Calculations on Bi2SbTe4 in Imma with GGA-PBEsol yield a computed band gap E_g of 0.00 eV.

Calculations on CuNCO in Cm (+2.4% uniaxial strain along [010]) with TASK (remark: doubtful) yield an average electron effective mass of 2.04 mₑ.

With HSE, we obtain for ZnBe2BaB2O6F2 in P-3 (at 8 GPa) a computed E_g^dir of 8.005 eV.

With LDA, we obtain for C9H8ClNO3 in P-1 (at 1.5 GPa) (remark: doubtful) a reciprocal of the direction-averaged inverse hole effective mass of 4.472 mₑ.

Calculations on GaCaAsO in P6_3mc with GGA-PBEsol yield a θ_D from elastic constants of 363.0 K.

With r²SCAN, we obtain for ZrTa3C4 in Pm-3m a heat of formation of -0.81 eV atom⁻¹.

Calculations on PbMgNaCs in Ama2 (+1.5% uniaxial strain along [001], other dimensions held) with r²SCAN (remark: doubtful: the average over energy may be far from the value at the Fermi level itself, and can even change the other way) yield an electronic density of states near the Fermi level (within about 0.2 eV) of 0.309 states/eV per atom.

Calculations on Ga7Ti in Fm-3m with GGA-PBEsol yield a lowest zone-center optical phonon frequency (negative if imaginary) of 20.90 1/cm.

Calculations on CSe2 in P4_2/mnm (at 6 GPa) with rVV10 yield a V/N of 21.6 Å3/atom.

As measured, unstrained Ti4AlN3 (P63/mmc) has a band gap of 0 eV (a metal, no gap). With HSE, we obtain for Ti4AlN3 in P63/mmc (+2% biaxial strain in the (10-10) plane) a computed band gap E_g of 0.00 eV.

With r2SCAN+D3(BJ), we obtain for AlGeS3 in P-31m a reciprocal of the direction-averaged inverse hole effective mass of 1.045 mₑ, a Voigt–Reuss–Hill shear modulus of 21.57 GPa, a VRH Young's modulus of 55.08 GPa, an elastic stiffness c11 of 166.5 GPa and an elastic stiffness c12 of 41.36 GPa.

Calculations on LuLaP2 in P4/mmm with LDA yield an electronic density of states near the Fermi level (within about 0.2 eV) of 0.102 states/eV per atom.

Calculations on CoLiCl3 in Cmc2_1 (spins alternating (001) planes) with LDA yield a maximum local spin moment of 2.358 Bohr magnetons.

Experiment gives TaLiO3 (R3c) a Young's modulus of 200 GPa (approximate value). Experiment gives TaLiO3 (trigonal, R3c) a shear modulus of 92.02 GPa (298 K, Hill average of measured adiabatic single-crystal elastic constants). Calculations on paraelectric TaLiO3 with SevenNet-l3i5 (machine-learned potential) yield a Voigt–Reuss–Hill shear modulus of 89.50 GPa, a VRH Young's modulus of 224.4 GPa, an elastic stiffness c11 of 274.5 GPa, an elastic stiffness c12 of 76.92 GPa, an elastic stiffness c13 of 104.3 GPa and an elastic stiffness c33 of 247.7 GPa.

Calculations on ULi4O5 in I4/m (+2.25% biaxial strain in the (001) plane) with rev-vdW-DF2 yield a computed E_g^dir of 2.136 eV.

With GAM, we obtain for Zn2CuSr2Sb3 in P6_3/mmc (at 0.5 GPa) a V/N of 28.5 Å3/atom.

Calculations on Li2Al in Cmcm (on the lattice of Ti2Al) with LDA+SOC (remark: doubtful: a control may not isolate what it is meant to, or may not be quite as described) yield an electronic density of states near the Fermi level (within about 0.2 eV) of 0.344 states/eV per atom.

With SevenNet-l3i5 (machine-learned potential), we obtain for Zn2MoTi3 in Cmmm (remark: without LO-TO splitting) a highest-frequency Γ mode without LO–TO splitting of 231 1/cm.

Calculations on Pt2Mo-type Ni2V (+1.5% shear strain between [010] and [100]) with r2SCAN+rVV10 yield an electronic density of states near the Fermi level (within about 0.2 eV) of 0.807 states/eV per atom, a mean Fermi speed of 3.659 10⁵ m/s, an elastic strain energy of 1.152 meV atom⁻¹ and a shear stress of 2.233 GPa.

Calculations on AlIn2TiO6 in R3 (+1% biaxial strain in the (0001) plane) with r2SCAN-L yield an electronic density of states near the Fermi level (within about 0.2 eV) of 0.440 states/eV per atom, a DOS spin polarization near E_F of 92.81 % and a maximum local spin moment of 0.741 Bohr magnetons.

With GGA-PBEsol, we obtain for BaSrLa2N2O2 in R3m (R3m order with 30% unlike pairs) an energy per atom referenced to the R3m-ordered phase with 40% unlike pairs of 44.34 meV atom⁻¹.

Calculations on Pb3SnIn2Fe6 in Imm2 (at 9 GPa) with HSEsol (remark: not the ground state) yield an electronic density of states near the Fermi level (within about 0.4 eV) of 0.335 states/eV per atom, a DOS spin polarization near E_F of -8.79 % and a maximum local spin moment of 2.843 Bohr magnetons.

Calculations on LiSbSe2 in R-3m with LDA yield an average electron effective mass of 0.17 mₑ.

Calculations on ErNaTe2 in R-3m with MACE-MPA-0 (machine-learned potential) yield a V/N of 31.8 Å3/atom.

Calculations on Sn3Zn4SiP8 in C2 with HSE yield a computed band gap E_g of 1.98 eV.

Calculations on velikite (SnHgCu2S4) (-4.5% uniaxial strain along [100], other dimensions held) with r²SCAN yield an average nearest-neighbor distance of 2.320 angstrom, a shortest bond length from Cu to its first coordination sphere of 2.268 angstrom and a maximum first-shell bond length around copper of 2.269 angstrom.

With GGA-PBEsol, we obtain for Fe3Se3S in R-3m (remark: doubtful) an electronic density of states near the Fermi level (within about 0.4 eV) of 1.039 states/eV per atom, a DOS spin polarization near E_F of -2.01 %, a Voigt–Reuss–Hill shear modulus of 23.11 GPa, a VRH Young's modulus of 63.37 GPa, an elastic stiffness c11 of 119.1 GPa and an elastic stiffness c12 of 44.25 GPa.

With r²SCAN, we obtain for AuCrSc2C in Cmmm (spins 120° spiral) an electronic density of states near the Fermi level (within about 0.4 eV) of 0.459 states/eV per atom and a maximum local spin moment of 2.238 Bohr magnetons.

With rev-vdW-DF2, we obtain for CrCu2Cl6 in R3 (on the lattice of Cu2MoCl6) a net magnetic moment μ of 0.22 μB/atom.

With HSE, we obtain for Li2SrCrO4 in I-42m an incompressibility of 88 GPa.

Calculations on gurimite (V2Ba3O8) (+2% biaxial strain in the (0001) plane, other dimensions held) with GGA-PBEsol yield a reciprocal of the direction-averaged inverse hole effective mass of 2.263 mₑ and a ⟨σ_∥⟩ (tension positive) of 2.976 GPa.

Calculations on AlSiGe2C3N in Pm with GGA-PBEsol yield an average electron effective mass of 0.36 mₑ.